Mg4Mn5(AsO4)6 [No. 82], element: Mg by r2SCAN+U => mean binding energy of the Mg 7.28 eV per atom, mean voltage for removing all the Mg 3.64 V, swelling with the Mg, against the emptied crystal 20.5 %, energy above rivals with all the Mg removed 128 meV per atom, mean voltage of taking out all its Mg 3.64 V